Computed values

With PBE, we obtain for manganese niobate (MnNb$_2$O$_6$) [R3] a maximum magnetic moment on an individual atom of 3.96 μB, a saturation magnetization of 0.00 T and an energetic preference for ferromagnetism over the lowest-lying alternative ordering of -20 meV per magnetic atom.